At the hybrid DFT (HSE06) level, an N vacancy near the interface of SiO2 on the polar faces of GaN (5.9 Å into the GaN from interface 2, the N face, (000-1), of GaN against SiO2, at a site bonded to 4 Ga) (remark: one site in one model; this method missed its lab check) shows an E$_{rel}$ (q: 0 → -1, after the vertical transition) of 0.78 eV, a position of the vertical -1 → 0 level above the top of the valence band of GaN of 2.23 eV, an E$_{rel}$ (q: -1 → 0, after the vertical transition) of 0.79 eV and a mass-weighted distortion ΔQ (0/-1) of 3.5 amu^½ Å.